Calculated properties

Compound & System & Theory & Remark & Result \\
\hline
neutral As atom interacting with a neutral Br atom in vacuum & zero of energy at infinitely separated atoms, lowest electronic state obtained & scalar-relativistic Hartree-Fock & not checked against measurements & two-body interaction energy at 0.6 Å separation 1057.1 eV; two-body interaction energy at 0.7 Å separation 585.7 eV; two-body interaction energy at 0.8 Å separation 342.3 eV; two-body interaction energy at 0.9 Å separation 212.5 eV; two-body interaction energy at 1 Å separation 137.8 eV; two-body interaction energy at 1.1 Å separation 91.47 eV \\
neutral Rh atom interacting with a neutral Cs atom in vacuum & lowest unrestricted SCF solution located & scalar-relativistic LDA & unlike r2SCAN's & number of spin-up minus spin-down electrons with the atoms 0.7 Å apart 2 \\
Si_S defect in a free-standing 2H-WS2 monolayer & - & HSE06 & a lower bound, as the guest's own compounds aren't counted; not checked against measurements & E_form of the neutral defect, W-rich, Si reference: diamond-structure bulk 2.77 eV; E_form of the neutral defect, S-rich, Si reference: diamond-structure bulk 4.14 eV \\
hydroxylated (-111) face of monoclinic-phase ZrO2 bearing 4.5 bridging OH groups per square nanometer & S atom (in C6H13S; bonded to C, and to Zr of the surface; accepting an H bond from O) of reacted HexSH (split into C6H13S (on Zr) and H (on O)), 0.75 nm⁻² coverage & r²SCAN ΔSCF on r²SCAN+rVV10 geometries & its lab check passed, but had no case like this; other products may be lower & S 2p3/2 core ionization energy (relative to the vacuum level of the surface with no adsorbate, calibrated using one experimental peak) 165.87 eV \\
dehydrated a-SiO2 (strained, exposed Si sites, 1.4 free OH nm⁻²) & Hf atom (bonded to 4 I, and to O of the surface) of intact adsorbed HfI4, 0.69 nm⁻² coverage & r²SCAN+rVV10 & one small patch, and a learned potential made the glass; the surface is metastable, as it has a lower form; at best metastable, as a reacted form is lower & shortest Hf–I bond 2.67 angstrom; longest Hf–I bond 2.76 angstrom; Hf–O(surf) bond length 2.27 angstrom; vertical position with respect to the top non-H surface atom prior to adsorption 0.9 angstrom \\
CHC-covered Ru(10-15) & slab cell with a surface area of 1.35 nm² & r²SCAN+rVV10//rev-vdW-DF2 & the surface itself rearranges & E_form per adsorbate (mean, 11.1 nm⁻², reference states CH4(g), H2(g)) 2.77 eV \\
an O vacancy near the interface of Al2O3 on GaN(0001) & 3.6 Å into the amorphous Al2O3 from interface 1, the Ga face, (0001), of GaN against Al2O3, at a site bonded to 3 Al, Fermi level at the VBM of GaN, against O2 molecules & r2SCAN & one site in one model; a lower structure may be missing; not checked against measurements & E^f (q = +2) 2.39 eV \\
aqueous [Ir(H2O)6]³⁺ & octahedral, singlet & B3LYP-D4/C-PCM with no outer waters & - & distance between iridium and the coordinated water oxygen 2.060 angstrom \\
bare Ru(0001) versus amorphous SiO2 with 4.1 OH per nm² & initial uptake of RuO4 after the inhibitor butylphosphonic acid (100 Pa; a full layer wherever it stays), precursor at 10 Pa & transition-state theory on r²SCAN+rVV10 (no better than guessing on published processes) & this method missed its lab check on sticking probabilities; first steps on ideal surfaces, not a film's selectivity; one patch of a glass that a learned potential made; the limits are for a further step that takes 1 s or no time; the slab has a lower form; this approach missed its lab check on selectivity; uptake on Ru(0001) may be too low & lower limit of log10 of the uptake-rate ratio Ru(0001)/SiO2 at 150 °C 2.7; upper limit of the common logarithm of the uptake rate on Ru(0001) divided by that on SiO2, 150 °C 10.0 \\
amorphous InGaZnO4 & Ga atom (neighbours O at 1.81, 1.84, 1.84 and 1.91 Å; nearest metal In at 2.93 Å; 2.99 Å from the defect) at interstitial H (charge 0; as H on metal; nearest metals Zn at 1.8 Å, Zn at 2.7 Å, Ga at 3.0 Å, Ga at 3.3 Å and Ga at 3.3 Å) & LAK on r²SCAN geometries & a learned potential made the glass; this form is never the stable one in HSE06 & Ns↑ − Ns↓ in the atom's PAW sphere -0.001 electrons; p-electron spin moment of the atom within its PAW sphere -0.002 electrons; d-projected spin population within the atomic PAW sphere 0.000 electrons \\
reaction Rh(Cp)* → Rh(cyclo[CCHCHCHCH])* + H* on Al/Rh-terminated RhAl(110) & - & rev-vdW-DF2 & this method puts whole depositions too far uphill & ΔEr (each adsorbed species calculated separately) 0.70 eV \\
Mo atom occupying an Ta site in amorphous Ta4N & arithmetic mean over sites & PBEsol on r²SCAN geometries & not checked against measurements; a learned potential made the glass; sites were chosen for an easy hop of the host's atom & vacancy-mediated migration barrier into an adjacent Ta vacancy 1.01 eV \\